DFT results

Calculations on HF-covered hexagonal La₂O₃(0001) (5.8 HF per nm², starting from the bare surface) (1.20 nm² cell) with r²SCAN+rVV10 (remark: a rebuilt layer, which a real surface needn't reach; from a provisional projection) yield a mean F-La ICOHP (added F bonded to 4 La, with at least one of those over 0.6 Å above it) of -2.33 eV and a mean F-La bond order ICOBI (added F bonded to 4 La, with at least one of those over 0.6 Å above it) of 0.24.